First-principles data

ordered Sr0.5Ca0.5RuSi in P4mm by DFT (r2SCAN) -> Re(ε) at 633 nm 4.1, ε2 at 633 nm 11
Cs2NaScP2 in Ibam by r2SCAN+rVV10 -> average atomic basin volume of cesium from Bader analysis 38.7 Å^3, average atomic basin volume of sodium from Bader analysis 9.9 Å^3, average atomic basin volume of scandium from Bader analysis 12.2 Å^3, average atomic basin volume of phosphorus from Bader analysis 42.4 Å^3